Simulation summary

κ-aluminum oxide | r²SCAN | rate of change of the top mode's frequency with pressure 4.2 cm-1/GPa | Grüneisen parameter of the highest-frequency mode 1.02 | smallest Gruneisen parameter of phonon modes at 50 cm-1 and above 0.28 | bulk modulus of elasticity 222 GPa [experiment: Al2O3 (phase not stated): bulk modulus = 252.1 GPa (adiabatic, ultrasonic)]
SrAl<sub>2</sub>S<sub>4</sub> (strontium thioaluminate) (space group Fddd), evaluated at temperature T = 300 K | r²SCAN | median group velocity of heat-carrying phonons along the direction of lowest thermal conductivity 2.1 km s⁻¹ | median phonon lifetime (heat-carrying modes, minimum-κ direction) 20 ps
Ag1 Cu2 S4 Sb1 (space group I-42m) | r²SCAN | rate of change of the top mode's frequency with pressure 7.1 cm-1/GPa | Grüneisen parameter of the highest-frequency mode 1.50 | smallest Gruneisen parameter of phonon modes at 50 cm-1 and above 0.0 | bulk modulus of elasticity 70 GPa
In4 S9 Sb2 (space group P-3c1), evaluated at temperature T = 300 K | r²SCAN | lattice thermal conductivity κ<sub>L</sub> 1.2 W/(m·K) | isotopically pure κ<sub>ph</sub> 1.2 W/(m·K) | κ<sub>ph</sub> with boundary scattering for 100 nm grains 1.0 W/(m·K) | thermal diffusivity of the lattice 0.70 mm²/s | volumetric heat capacity at constant volume 1.65 MJ/(m³ K) | heat-capacity-weighted anharmonic phonon linewidth as a percentage of frequency 7.4
rubidium iron selenide RbFeSe<sub>2</sub> (space group C2/c), evaluated at temperature T = 300 K | r2SCAN+rVV10 | κ<sub>L</sub>,a 0.98 W/(m·K) | lattice contribution to the b-axis thermal conductivity 0.56 W/(m·K) | lattice thermal conductivity κ<sub>l</sub> in the c direction 2.5 W/(m·K)
Cu1 Mg1 O6 Se2 (space group C2/m), evaluated at temperature T = 600 K | r²SCAN | median group velocity of heat-carrying phonons along the direction of lowest thermal conductivity 1.4 km s⁻¹ | median phonon lifetime (heat-carrying modes, minimum-κ direction) 6.3 ps
magnesium iridium oxide Mg<sub>3</sub>IrO<sub>6</sub> (space group R-3) | r²SCAN | average vibrational frequency of the magnesium atoms 302 cm^-1 | average vibrational frequency of the iridium atoms 203 cm^-1 | average vibrational frequency of the oxygen atoms 451 cm^-1
calcium silver rhodium oxide Ca<sub>2</sub>AgRh<sub>3</sub>O<sub>8</sub> (space group R3m) | r²SCAN | phonon free energy at 50 K 65 meV atom⁻¹ | phonon free energy at 100 K 63 meV atom⁻¹ | phonon free energy at 200 K 54 meV atom⁻¹ | phonon free energy at 298 K 38 meV atom⁻¹ | phonon free energy at 600 K -48 meV atom⁻¹ | phonon free energy at 1000 K -218 meV atom⁻¹
barium platinum oxide Ba<sub>2</sub>Pt<sub>3</sub>O<sub>8</sub> (space group C2/m), electron transport | HSE06+SOC | thermoelectric power (TEP) at 900 K with doping of 1e+18 per cubic centimetre -776 μV/K | thermoelectric power (TEP) at 900 K with doping of 1e+19 per cubic centimetre -578 μV/K | thermoelectric power (TEP) at 900 K with doping of 1e+20 per cubic centimetre -380 μV/K | thermoelectric power (TEP) at 900 K with doping of 1e+21 per cubic centimetre -180 μV/K
zircon-type neodymium vanadate | r²SCAN | strongest IR peak position 787 cm^-1 | intensity of the strongest IR band 2786 km/mol | summed IR intensity ΣI_IR 5737 km/mol | max. polar LO freq. 955 cm^-1
Ag2AlF5 (space group Immm) | r²SCAN | cell volume per atom 13 Å³ per atom
Cu4HfS4 (space group I-42m), at 300 K | r²SCAN | lattice thermal conductivity κ<sub>L</sub> 1.3 W/(m·K) | isotopically pure κ<sub>ph</sub> 1.3 W/(m·K) | κ<sub>ph</sub> with boundary scattering for 100 nm grains 0.95 W/(m·K) | thermal diffusivity of the lattice 0.64 mm²/s | volumetric heat capacity at constant volume 2.10 MJ/(m³ K) | heat-capacity-weighted anharmonic phonon linewidth as a percentage of frequency 6.2
cobalt gallium chromium sulfide CoGaCr<sub>4</sub>S<sub>8</sub> (space group F-43m) | HSE06 | clamped-ion dielectric permittivity ε(∞) 9.91 | refr. index 3.15 | birefringence 0.000 | normal-incidence reflectance below the band gap 0.268 | α<sub>el</sub> 43.9 Å³ per formula unit
monazite-type yttrium orthophosphate, evaluated at temperature T = 600 K | r²SCAN | cubic-to-harmonic force ratio in percent at classical thermal displacements 18 | Γ<sub>4ph</sub> as a percentage of Γ<sub>total</sub> for heat-carrying phonons 18 | 100 × κ<sub>C</sub>/(κ<sub>P</sub> + κ<sub>C</sub>) 29
Ge3 P4 (space group P-43m) | r²SCAN | maximum thickness-shear electromechanical coupling coefficient k² 0.9 % | largest effective e<sub>31</sub> of a substrate-clamped film 0.27 C m⁻² | highest figure of merit for piezoelectric energy harvesting 0.53 GPa
O3 Sb1 Y3 (space group C2/m) | r2SCAN+SOC (remark: The undoped crystal's own electrons and holes change the coefficient by 10 μV/K or more up to 10¹⁸ per cm³ at 600 K and up to 10¹⁹ at 900 K, and the second set's often at heavier doping and lower temperature too. Those values hang on the gap, and on giving electrons and holes the same relaxation time. r2SCAN usually makes a gap too narrow. HSE06 gives these bands a gap of 0.95 eV) | carrier concentration n = p in the undoped material at 600 K 4.1e+17 cm⁻³ | carrier concentration n = p in the undoped material at 900 K 6.1e+18 cm⁻³
niobium vanadium oxide NbV<sub>3</sub>O<sub>8</sub> (space group Cm) | r2SCAN+U | average vibrational frequency of the niobium atoms 266 cm^-1 | average vibrational frequency of the vanadium atoms 310 cm^-1 | average vibrational frequency of the oxygen atoms 438 cm^-1
FeGa2Se4 (space group P-42m), at 300 K | r²SCAN | lattice contribution to the thermal conductivity along a within one grain of size 100 nm 6.2 W/(m·K) | lattice contribution to the thermal conductivity along b within one grain of size 100 nm 6.2 W/(m·K) | κ<sub>L</sub> ∥ c (within one 100 nm grain) 4.2 W/(m·K)
HgInAsSe (space group R3m) | r2SCAN+rVV10 | per cent change in a-axis length for a unit-cell volume change of 1 per cent 0.36 | percent change in lattice parameter c per 1% change in volume 0.28
C1 F1 O3 Rb1 Sr1 (space group P-6m2), free holes | r2SCAN+SOC | thermoelectric power (TEP) at 300 K with doping of 1e+18 per cubic centimetre 664 μV/K | thermoelectric power (TEP) at 300 K with doping of 1e+19 per cubic centimetre 466 μV/K | thermoelectric power (TEP) at 300 K with doping of 1e+20 per cubic centimetre 267 μV/K | thermoelectric power (TEP) at 300 K with doping of 1e+21 per cubic centimetre 81 μV/K
platinum gallium oxide PtGaO<sub>4</sub> (space group I4<sub>1</sub>md), evaluated at temperature T = 300 K | r²SCAN | lattice contribution to the thermal conductivity along a within one grain of size 100 nm 12 W/(m·K) | lattice contribution to the thermal conductivity along b within one grain of size 100 nm 12 W/(m·K) | κ<sub>L</sub> ∥ c (within one 100 nm grain) 14 W/(m·K)
rutile zinc difluoride | r²SCAN | rms vibrational amplitude of zinc along a single axis at T = 298 K 0.086 angstrom | rms vibrational amplitude of fluorine along a single axis at T = 298 K 0.107 angstrom
bismuth zinc palladium oxide Bi<sub>2</sub>ZnPdO<sub>6</sub> (space group R3), free holes | HSE06+SOC | thermoelectric power (TEP) at 900 K with doping of 1e+18 per cubic centimetre 817 μV/K | thermoelectric power (TEP) at 900 K with doping of 1e+19 per cubic centimetre 619 μV/K | thermoelectric power (TEP) at 900 K with doping of 1e+20 per cubic centimetre 421 μV/K | thermoelectric power (TEP) at 900 K with doping of 1e+21 per cubic centimetre 229 μV/K
Cu2InAlTe4 (space group I-42m) | r2SCAN+SOC (remark: The undoped crystal's own electrons and holes change the coefficient by 10 μV/K or more up to 10¹⁸ per cm³ at 600 K and up to 10¹⁹ at 900 K, and the second set's often at heavier doping and lower temperature too. Those values, of which some even have their sign reversed, hang on the gap, and on giving electrons and holes the same relaxation time. r2SCAN usually makes a gap too narrow. HSE06 gives these bands a gap of 1.00 eV) | electrical conductivity per relaxation time σ/τ of the undoped material at 300 K 9.3e-05 ×10¹⁸ per Ω m s | electrical conductivity per relaxation time σ/τ of the undoped material at 600 K 0.037 ×10¹⁸ per Ω m s | electrical conductivity per relaxation time σ/τ of the undoped material at 900 K 0.36 ×10¹⁸ per Ω m s